Computed values

When K2PdClBr3 (space group Amm2) is calculated with GW (G0W0@r2SCAN), the computed band gap Eg is 3.6 eV.

We ran HSE06 hybrid DFT on tetragonal NiLi3 (space group P4/mmm, No. 123) (remark: doubtful: it relaxed to a cell whose proportions differ from the given one's by over 8%) and found that its ΔHf is 0.1 eV per atom.

We ran GGA-PBEsol on hexagonal ScNb2Zn6 (space group P6/mmm, No. 191) (remark: without LO-TO splitting) and found that its highest phonon wavenumber at q = 0 (without LO–TO splitting) is 264 cm⁻¹.

We ran GGA-PBEsol on cubic RhGe2 (space group Fm-3m, No. 225) (using the RhSn2 cell parameters) and found that its softest optical mode frequency at q = 0 (negative if unstable) is 78.97 cm⁻¹.

When rhombohedral Co4P4SeS3 (space group R3, No. 146) (under biaxial strain of +2.4% in the (10-10) plane) is calculated with r2SCAN meta-GGA, the softest optical mode frequency at q = 0 (negative if unstable) is 180.8 cm⁻¹, the mean high-frequency relative permittivity is 18.09 and the polarization-averaged long-wavelength refractive index is 4.253.

We ran rev-vdW-DF2 on LuAgSSe (space group R-3m) (+3% biaxial strain in the (11-20) plane) and found that its computed minimum vertical band gap is 1.219 eV.

When Na3ZnF6 (space group R3) (on the lattice of Na3HgF6) is calculated with r2SCAN meta-GGA (remark: doubtful: the average over energy may be far from the value at the Fermi level itself, and can even change the other way), the density of states within about 0.2 eV of the Fermi energy is 1.038 states/eV per atom.

When TaNb2Mo5 (space group I4/mmm) is calculated with PBEsol+DMFT, the largest screened d-shell local moment in the paramagnetic phase is 0.089 μ_B, the maximum instantaneous local moment of a d shell is 1.756 μ_B and the mass enhancement m*/m is 1.087.